Computed values

1. lautite (CuAsS) [No. 62], -0.5% equibiaxial strain in (010): GGA-PBE density of states within about 0.4 eV of the Fermi level 0.112 states/eV per atom, energy relative to the unstrained cell 0.442 meV/atom, mean in-plane stress, positive in tension -0.596 GPa
2. ordered Ta1.5Nb0.5S5 [No. 99]: r²SCAN density of states within about 0.4 eV of the Fermi level 0.412 states/eV per atom
3. ordered Ta0.5Nb0.5Co2 [No. 187], NSP calculation: LDA density of states within about 0.4 eV of the Fermi level 1.504 states/eV per atom
4. Ni8Ge3Si5 [Cm], -2.4% uniaxial strain along [010], other dimensions held: GGA-PBEsol density of states within about 0.4 eV of the Fermi level 0.284 states/eV per atom, energy relative to the unstrained cell 5.443 meV/atom, uniaxial stress, positive in tension -5.759 GPa
5. iron orthosilicate (Fe2SiO4) [No. 42], sheared by +2.25% between the [010] and [100] axes: LDA (remark: doubtful) density of states within about 0.4 eV of the Fermi level 0.603 states/eV per atom
6. HfTa2Nb2N5 [No. 38]: GGA-PBEsol density of states within about 0.4 eV of the Fermi level 0.361 states/eV per atom
7. MoReCo2P2 [Pmn21]: rSCAN density of states within about 0.4 eV of the Fermi level 0.698 states/eV per atom
8. HgS [P3121]: TPSS (remark: doubtful) density of states within about 0.4 eV of the Fermi level 0.249 states/eV per atom
9. W3N8 [No. 65], (100)-plane biaxial strain: +1%, cell clamped out of plane: SCAN density of states within about 0.4 eV of the Fermi level 0.768 states/eV per atom
10. Ta2Mo4CN5 [No. 156], +1% equibiaxial strain in (0001): GGA-PBE density of states within about 0.4 eV of the Fermi level 0.404 states/eV per atom, energy relative to the unstrained cell 3.993 meV/atom, mean in-plane stress, positive in tension 6.288 GPa
11. MoReS3Se [No. 6], +1% equibiaxial strain in (001): r²SCAN density of states within about 0.4 eV of the Fermi level 0.410 states/eV per atom
12. VB2 [P63/mmc]: GGA-PBEsol density of states within about 0.4 eV of the Fermi level 0.222 states/eV per atom
13. Ti6VC2N5 [No. 160], +1.5% equibiaxial strain in (0001): LAK density of states within about 0.4 eV of the Fermi level 0.407 states/eV per atom, energy relative to the unstrained cell 7.915 meV/atom, mean in-plane stress, positive in tension 8.461 GPa
14. MoCoB [Pnma], +1% biaxial strain in the (010) plane: GGA-PBE density of states within about 0.4 eV of the Fermi level 0.575 states/eV per atom, energy relative to the unstrained cell 2.989 meV/atom, mean in-plane stress, positive in tension 4.622 GPa
15. α-AgF2 [Pbca], +2% biaxial strain in the (001) plane: r²SCAN+D3(BJ) density of states within about 0.4 eV of the Fermi level 0.472 states/eV per atom, energy relative to the unstrained cell 3.738 meV/atom, mean in-plane stress, positive in tension 2.556 GPa
16. NbNi9Ga2 [No. 123], +2% equibiaxial strain in (001): GGA-PBEsol (remark: doubtful: the average over energy may be far from the value at the Fermi level itself, and can even change the other way) density of states within about 0.4 eV of the Fermi level 0.553 states/eV per atom
17. Ge3BiGaTe6 [No. 160], -2.4% equibiaxial strain in (0001): vdW-DF-cx (remark: doubtful: the average over energy may be far from the value at the Fermi level itself, and can even change the other way) density of states within about 0.4 eV of the Fermi level 0.338 states/eV per atom
18. Nb3ReS4Se4 [P3m1], +2% biaxial strain in the (0001) plane: PBE+D3(BJ) (remark: doubtful) density of states within about 0.4 eV of the Fermi level 0.660 states/eV per atom
19. NbWS3Te [No. 6], +1% equibiaxial strain in (001): optB88-vdW (remark: doubtful) density of states within about 0.4 eV of the Fermi level 0.475 states/eV per atom
20. Nb2CN [No. 12], uniaxial strain ∥ [100]: +4.5%: GGA-PBE density of states within about 0.4 eV of the Fermi level 0.364 states/eV per atom, energy relative to the unstrained cell 27.48 meV/atom, uniaxial stress, positive in tension 16.10 GPa
21. Sn2CSiO8 [No. 65]: GGA-PBE density of states within about 0.4 eV of the Fermi level 0.102 states/eV per atom
22. Co3Pt2Si10 [No. 12]: GGA-PBE density of states within about 0.4 eV of the Fermi level 0.228 states/eV per atom
23. HfTa2NbN4 [No. 187], P-6m2 configuration, 40% heteroatomic pairs: GGA-PBEsol density of states within about 0.4 eV of the Fermi level 0.228 states/eV per atom, energy relative to the P3m1 order with 20% unlike pairs -5.271 meV/atom
24. SnCdO2 [P4mm], at 3 GPa: r²SCAN (remark: doubtful: the average over energy may be far from the value at the Fermi level itself, and can even change the other way) density of states within about 0.4 eV of the Fermi level 0.290 states/eV per atom